With r2SCAN, we obtain for Au3LaSb2 (P-1, #2) a mean Bader effective charge Q_B of La of 1.66 e, a mean Bader effective charge Q_B of Au of -0.60 e and a mean Bader effective charge Q_B of Sb of 0.06 e.
Calculations on CaNb3O12Sr4 (Im-3m, #229) with r2SCAN yield a mean Bader effective charge Q_B of Sr of 1.65 e, a mean Bader effective charge Q_B of Ca of 1.52 e, a mean Bader effective charge Q_B of Nb of 2.74 e and a mean Bader effective charge Q_B of O of -1.36 e.
With r2SCAN+rVV10, we obtain for La2Sb4ScY (P2/m, #10) a mean Bader effective charge Q_B of La of 1.57 e, a mean Bader effective charge Q_B of Y of 1.72 e, a mean Bader effective charge Q_B of Sc of 1.61 e and a mean Bader effective charge Q_B of Sb of -1.62 e.
With r2SCAN+rVV10, we obtain for Ce2K3S6Tl (C2/m, #12) a mean Bader effective charge Q_B of K of 0.81 e, a mean Bader effective charge Q_B of Tl of 0.56 e, a mean Bader effective charge Q_B of Ce of 1.96 e and a mean Bader effective charge Q_B of S of -1.15 e.
With r2SCAN, we obtain for CPtRuY2 (P4/mmm, #123) a mean Bader effective charge Q_B of Y of 1.81 e, a mean Bader effective charge Q_B of Ru of -0.30 e, a mean Bader effective charge Q_B of Pt of -1.75 e and a mean Bader effective charge Q_B of C of -1.57 e.
Calculations on AgAs4Ba2Cu3 (P-4m2, #115) with r2SCAN yield a mean Bader effective charge Q_B of Ba of 1.30 e, a mean Bader effective charge Q_B of Cu of 0.12 e, a mean Bader effective charge Q_B of Ag of -0.03 e and a mean Bader effective charge Q_B of As of -0.73 e.
With r2SCAN, we obtain for Er3Ga5 (Pnma, #62) a mean Bader effective charge Q_B of Er of 1.46 e and a mean Bader effective charge Q_B of Ga of -0.88 e.
With r2SCAN, we obtain for Co2InSm6 (Immm, #71) a mean Bader effective charge Q_B of Sm of 0.86 e, a mean Bader effective charge Q_B of Co of -1.65 e and a mean Bader effective charge Q_B of In of -1.89 e.
With r2SCAN+rVV10, we obtain for Ce2Cs3LiSe6 (C2/m, #12) a mean Bader effective charge Q_B of Cs of 0.77 e, a mean Bader effective charge Q_B of Li of 0.92 e, a mean Bader effective charge Q_B of Ce of 1.86 e and a mean Bader effective charge Q_B of Se of -1.16 e.
Calculations on Na2O8Pt3 (C2/m, #12) with r2SCAN yield a mean Bader effective charge Q_B of Na of 0.90 e, a mean Bader effective charge Q_B of Pt of 1.73 e and a mean Bader effective charge Q_B of O of -0.87 e.
Calculations on Fe2MnSi (P4/mmm, #123) with r2SCAN yield a mean Bader effective charge Q_B of Fe of 0.05 e, a mean Bader effective charge Q_B of Mn of 0.30 e and a mean Bader effective charge Q_B of Si of -0.39 e.
With r2SCAN, we obtain for Mg6NiPt5 (Cmmm) a mean Bader effective charge Q_B of Mg of 1.61 e, a mean Bader effective charge Q_B of Ni of -0.82 e and a mean Bader effective charge Q_B of Pt of -1.77 e.
With r2SCAN, we obtain for F6GaK2Tl (R-3, #148) a mean Bader effective charge Q_B of K of 0.90 e, a mean Bader effective charge Q_B of Tl of 0.88 e, a mean Bader effective charge Q_B of Ga of 2.18 e and a mean Bader effective charge Q_B of F of -0.81 e.
With r2SCAN, we obtain for Co3Ga16Ho4 (P4/mmm, #123) a mean Bader effective charge Q_B of Ho of 1.43 e, a mean Bader effective charge Q_B of Co of -0.54 e and a mean Bader effective charge Q_B of Ga of -0.26 e.
Calculations on Pt3Rh2Ru4 (C2/m, #12) with r2SCAN yield a mean Bader effective charge Q_B of Ru of 0.26 e, a mean Bader effective charge Q_B of Rh of -0.01 e and a mean Bader effective charge Q_B of Pt of -0.34 e.
Calculations on CMnTi (P-62m, #189) with r2SCAN yield a mean Bader effective charge Q_B of Ti of 1.50 e, a mean Bader effective charge Q_B of Mn of 0.14 e and a mean Bader effective charge Q_B of C of -1.64 e.